At the r2SCAN meta-GGA level, ordered BaMg₀.₅Cd₁.₅Ge₂ in C222 (biaxially strained by +0.5% in the (001) plane) shows a volume of 25 Å³/atom. According to DFT (PBEsol), BMg₃N₃ in P6₃/mmc (uniaxially strained by +3% along [1-100], zero transverse strain) has a theoretical smallest direct gap of 1.115 eV. At the rev-vdW-DF2 level, CGe₃Sn₄ in P-4m2 shows a density of states within about 0.2 eV of the Fermi level of 0.160 states/eV per atom. According to MACE-MPA-0 (machine-learned potential), BaCaCdPd in R3m has a bulk modulus of 22 GPa. At the DFT-LDA level, Pb₃SeSn₂Te₄ in I4mm (remark: without LO-TO splitting) shows a top optical phonon of 127 cm-1. According to r2SCAN+D3(BJ), AgC₂Cs in P4₂/mmc has a theoretical band gap of 2.6 eV. At the DFT (PBEsol) level, LaNbSe₄ in P2/c (remark: doubtful) shows a hole mass (harmonic mean over directions) of 0.356 m_e. According to r2SCAN meta-GGA, Cu₂GeMgTe₄ in I-42m (at a pressure of 8 GPa) has a theoretical band gap of 0.5 eV.